Computed values

Zn₃AlSbTe₃ (Pmn2₁) was studied in r2SCAN, where its bulk modulus equals 51 GPa. Within r²SCAN+U, Cs₂CoTeO₆ (P3̄m1) is found to have a bulk modulus of 37 GPa. Within r2SCAN, Hf3Si2 (P4/mbm) is found to have a bulk modulus of 150 GPa. HfTaCN (P4/mmm) was studied in r2SCAN, where its bulk modulus equals 307 GPa. Ta2MoC3 (P63/mmc) was studied in r2SCAN, where its bulk modulus equals 343 GPa. Within r²SCAN+U, vanadium pentoxide (P2₁2₁2₁) is found to have a bulk modulus of 34 GPa. As measured, V2O5 (Pmmn) has a bulk modulus of 50 GPa. Within r2SCAN, CaLaAgSb₂ (Cmc2₁) is found to have a bulk modulus of 46 GPa. Within r2SCAN, AgZnAuSiTe₄ (I4̄) is found to have a bulk modulus of 52 GPa. Within r2SCAN, Nb₅C₄N (P3̄m1) is found to have a bulk modulus of 313 GPa. Within r²SCAN+U, K₅Ni₂O₄F (P4/ncc) is found to have a bulk modulus of 30 GPa. Within r²SCAN+U, orthorhombic gadolinium orthoferrite is found to have a bulk modulus of 191 GPa. Measurements on it find a bulk modulus of 182 GPa (GdFeO3-type perovskite, isothermal, from high-pressure compression). Within r²SCAN+U, Ba₃CrO₅ (P4/ncc) is found to have a bulk modulus of 65 GPa.